DFT results

Task: estimate the revPBE result for the (110) surface of Fe2PtPd (space group Pmmm) (8.7 Å film) (remark: doubtful: it includes the strain energy of another functional's geometry).
Answer: E_surf 1.50 J m⁻²

Task: estimate the rigid-ion Morse (force field) result for the (110) surface of rock-salt SrO (space group Fm-3m) (3.6 Å film).
Answer: E_surf 1.04 J m⁻²

Task: estimate the PBE result for GeMoSi (010) (space group P2_1/m) (3.4 Å thick film).
Answer: E_surf 1.83 J m⁻²

Task: estimate the PET-MAD-S 1.6 (machine-learned potential) result for the (010) face of calcium orthostannate (Ca2SnO4) (space group Pbam) (4.8 Å thick film).
Answer: E_surf 1.51 J m⁻²